* pair of neutral Ne and Os atoms in vacuum, lowest-lying state found, measured from the free-atom dissociation limit: scalar-relativistic CCSD(T) (remark: not checked against measurements) interatomic potential energy U(r) at r = 0.25 Å 7266.6 eV, interatomic potential energy U(r) at r = 0.3 Å 4651.3 eV, interatomic potential energy U(r) at r = 0.6 Å 604.2 eV, interatomic potential energy U(r) at r = 0.7 Å 342.3 eV, interatomic potential energy U(r) at r = 0.8 Å 204.9 eV
* an adlayer of CH3CH(CH3)O on Si/Ti-terminated C54-TiSi2(131) (axes a < b < c), 1.11 nm² cell: rev-vdW-DF2 Φ(θ = 0.9 nm⁻²) 4.14 eV, mean Bader partial charge summed over each adsorbate, at 0.9 adsorbates per square nanometer -0.52 e, Φ(θ = 1.8 nm⁻²) 3.98 eV, mean Bader partial charge summed over each adsorbate, at 1.8 adsorbates per square nanometer -0.52 e, Φ(θ = 2.7 nm⁻²) 3.86 eV, mean Bader partial charge summed over each adsorbate, at 2.7 adsorbates per square nanometer -0.52 e
* the reaction NiCp2* → Ni(cyclo[CCHCHCHCH])(Cp)* + H* on Ni(111): harmonic transition-state theory on RPBE//rev-vdW-DF2 log10 of the forward rate constant in s⁻¹ at 200 °C 3.4, log10 of the forward rate constant in s⁻¹ at 300 °C 5.0, log10 of the forward rate constant in s⁻¹ at 400 °C 6.2, log10 of the reverse rate constant in s⁻¹ at 300 °C, per site at unit coverages -5.0, reactive sticking coefficient at 300 °C (log10) -12.7
* SiO₂ glass, reaction Si-O + NH3 → Si-NH2 + H-O of one molecule with one Si-O bond, one bond chosen as representative, 1.63 Å long, coordination 4 O at the attacked Si and 2 Si at the leaving O, angle at that O 126°: r²SCAN+rVV10 (remark: this method missed its lab check on reaction energies; a learned potential made the glass) E(product) − E(empty glass) − E(free molecule) 1.04 eV
* YAuAl [Pnma, No. 62], crystal structure from r2SCAN, cell edges b, a, c in order of increasing length: r²SCAN + spin-orbit coupling + Boltzmann transport with a constant mean free path (remark: not checked against measurements) Δρ⊥/ρ0 (orbital, averaged over three axes, Bλ = 100 T·nm) 2.8 %, Δρ⊥/ρ0 (orbital, averaged over three axes, Bλ = 1000 T·nm) 76 %, relative resistivity change from orbital motion in a longitudinal magnetic field, averaged over three axes at Bℓ = 100 T nm 0.87 %, relative resistivity change from orbital motion in a longitudinal magnetic field, averaged over three axes at Bℓ = 1000 T nm 16 %
* rutile TiO₂ with 1 Ti replaced by P and 1 O by N in a supercell of 8 formula units, lowest-energy configuration found, relaxed to zero stress, space group P1, ideal rutile axes with a ≤ b, single domain at 0 K and constant strain: DFT-PBEsol (remark: the same calculation in r2SCAN+rVV10 missed its lab check; the cell is polar, so this may be a frozen ferroelectric's response; undoped rutile TiO2 comes out much too soft) mean static dielectric constant ε0 74.9, static relative permittivity along the a axis 56.1, static dielectric constant along b 88.5, total (ionic + electronic) dielectric constant in the c direction 80.0
* hydroxylated (1̄11) surface of monoclinic ZrO₂ with 4.5 bridging OH groups per nm², band of the symmetric Si-C stretch of CH3 bonded to Si (one mode per cell) at the reacting site after the step O-H* + SiMe3(NMe2) → O-SiMe3* + HNMe2, supercell cross-section 1.3 nm²: r²SCAN+rVV10 (remark: not checked against measurements; the product may have lower forms) IIR per cell (E ⊥ surface) 0.2 km/mol
* Ge-substituted Pca2₁ ZrO₂, 6.25% of cation sites, coherent with the (001) plane of the polar phase at -3% biaxial strain, in its own most stable orientation, one SQS supercell (Zr₃₀Ge₂O₆₄): DFT-PBEsol (remark: not checked against measurements) total energy relative to the ferroelectric orthorhombic (Pca2_1) film -50.9 meV per formula unit
* gas-phase dissociative electron attachment e⁻ + SiCl2(OMe2) → SiCl(OMe2) + Cl⁻: B2GP-PLYP-D3(BJ)//ωB97X-D3(BJ) (remark: not checked against measurements) 0 K thermochemical threshold energy 0.87 eV
* the gas-phase reaction Ti(OiPr)4 + NH3 → Ti(NH2)(OiPr)3 + iPrOH: PBE0-D3(BJ) (remark: not checked against measurements; the saddle lies below the separated products; the barrier from the reactants' complex may be much higher) ΔH‡ (298 K), one step, relative to separated reactants 52.1 kJ mol⁻¹, activation entropy at 298 K and 1 bar for a single step, relative to separated reactants -157 J/(mol K)
* bare W(110), ordered monolayer of the phosphonic acid C6H7O3P (R-PO(OH)2 → RPO3H* + ½ H2, R = phenyl), 3.54 molecules per nm², 1 per cell: rev-vdW-DF2 (remark: not checked against measurements) reaction energy per molecule relative to the uncoated surface and gas-phase molecules (negative = favorable) -3.01 eV, energy change per unit area on reaction of the gas with the uncoated surface (negative if energy is released) -10.6 eV/nm², bare-substrate work function 5.10 eV
* CH₂NC(ads) on the mixed Sc–Si termination of ScSi(010) (unit cell edges c < a < b): r²SCAN+rVV10//rev-vdW-DF2 (remark: the same calculation in rev-vdW-DF2 missed its lab check) formation energy E_f with respect to gaseous CH₄, NH₃ and H₂ 3.34 eV